Computed values

formula & space group & system & functional & remark & A$_{iso}$(²⁹Si) [MHz] & anisotropic part b of the silicon-29 hyperfine interaction (where A∥ = a + 2b) [MHz] \\
\hline
zirconium orthosilicate & I4$_1$/amd, no. 141 & $\mathrm{Va_{O}}$-$\mathrm{Va_{Si}}$, charge -1, spin 1/2, about C1 symmetry, nucleus: Si with 4 O at 1.62 to 1.63 Å, 5.49 Å from the atom with the most spin & HSE06 & this charge is never the stable one; the isotropic part lacks core polarization & -0.55 & -0.18 \\
4H-SiC & P63mc & F on C's site next to Ga on Si's site, 4H polytype, charge +1, spin 1/2, on the hexagonal site of Si and the quasi-cubic site of C, about C1 symmetry, nucleus: Si with 3 C at 1.85 to 1.86 Å, with the most spin & HSE06 & this charge is never the stable one; the isotropic part lacks core polarization & -253 & -55.6 \\
alpha-quartz silicon dioxide & P3$_2$21, no. 154 & $\mathrm{Al_{Si}}$-$\mathrm{Hf_{Si}}$, charge 0, spin 1/2, about C1 symmetry, nucleus: Si with 4 O at 1.60 to 1.62 Å, 5.46 Å from the atom with the most spin & PBEsol on HSE06 geometries & HSE06, which gave the structure, may spread the hole too far; the isotropic part lacks core polarization & 1.36 & -0.33 \\
diamond cubic elemental silicon & - & $\mathrm{Zn_{Si}}$-$\mathrm{Cr_{i}}$, charge +1, spin 3/2, about C3v symmetry, nucleus: Si with 3 Si at 2.36 Å, 1 Zn at 2.55 Å and 1 Cr at 2.61 Å, 2.61 Å from the atom with the most spin, mean of 3 alike & HSE06 & may be spin-contaminated; the isotropic part lacks core polarization & 28.9 & 6.45 \\
zircon-type hafnium orthosilicate & - & $\mathrm{B_{Si}}$-$\mathrm{Si_{Hf}}$, charge 0, spin 1/2, about C1 symmetry, nucleus: Si with 5 O at 1.68 to 1.86 Å, part of the defect, 1.68 Å from the atom with the most spin & r²SCAN on HSE06 geometries & a lower, rearranged state exists; the isotropic part lacks core polarization & 39.1 & 0.94 \\
beta-trisilicon tetranitride & - & $\mathrm{Rh_{i}}$ defect, charge +2, spin 1/2, about Ci symmetry, nucleus: Si with 4 N at 1.70 to 1.78 Å, 2.84 Å from the atom with the most spin, mean of 2 alike & PBEsol on HSE06 geometries & the isotropic part lacks core polarization & 3.31 & -0.54 \\
sinoite (disilicon dinitride oxide) & - & $\mathrm{Co_{Si}}$ defect, charge 0, spin 5/2, about C1 symmetry, nucleus: Si with 1 O at 1.62 Å and 3 N at 1.71 to 1.73 Å, 3.06 Å from the atom with the most spin & r²SCAN on HSE06 geometries & the isotropic part lacks core polarization & -1.61 & -0.61 \\
zinc-blende SiGe & - & $\mathrm{Sn_{Ge}}$-$\mathrm{Va_{Si}}$, an ordered alloy, charge +1, spin 1/2, about Cs symmetry, nucleus: Si with 4 Ge at 2.39 to 2.42 Å, 6.01 Å from the atom with the most spin, mean of 2 alike & HSE06 & sensitive to the k-mesh; the isotropic part lacks core polarization & -3.57 & -3.27 \\
h-boron nitride & - & $\mathrm{B_{N}}$-$\mathrm{Si_{B}}$, at the measured lattice, charge 0, spin 1/2, about Cs symmetry, nucleus: Si with 2 N at 1.66 Å and 1 B at 1.76 Å, part of the defect, 1.76 Å from the atom with the most spin & r²SCAN on HSE06 geometries & the isotropic part lacks core polarization & -23.4 & -19.4 \\